First-principles data

rev-vdW-DF2 predicts that O2* on Rh(111) (remark: some starts fell apart, so it may be short-lived) has a shortest bond from adsorbate O to surface Rh of 1.96 Å and a O-O bond length within the adsorbate of 1.43 Å.